Q: What does PBEsol on HSE06 geometries give for the Ta_{i} defect in 4H-carborundum (4H polytype, charge +2, spin 1/2, about Cs symmetry, nucleus: C with 4 Si at 1.88 to 1.89 Å, 4.61 Å from the atom with the most spin, mean of 2 alike)?
A: The isotropic ¹³C hyperfine coupling a is 8.78 MHz, the axial ¹³C hyperfine coupling b (A∥ = a + 2b) is 0.79 MHz and the net spin on the atom (in its Voronoi cell) is 0.009 electrons.